Simulation summary

Task: estimate the DFT (LDA) result for B2 SrS.
Answer: directional harmonic mean hole mass ⟨1/m_h*⟩⁻¹ 0.416 m_0

Task: estimate the LAK result for Sn2MgO3 (Pmn21, no. 31) (+2% biaxial strain in the (001) plane).
Answer: directional harmonic mean hole mass ⟨1/m_h*⟩⁻¹ 0.644 m_0 and median photon energy of the optical transitions 4.507 eV

Task: estimate the vdW-DF-cx result for Al2PAs (Pmn21, no. 31) (-1.2% uniaxial strain along [010]).
Answer: directional harmonic mean hole mass ⟨1/m_h*⟩⁻¹ 0.403 m_0

Q: What does rVV10 give for C6N6O3 (P21, no. 4) (at 4 GPa) (remark: doubtful)?
A: The directional harmonic mean hole mass ⟨1/m_h*⟩⁻¹ is 3.338 m_0.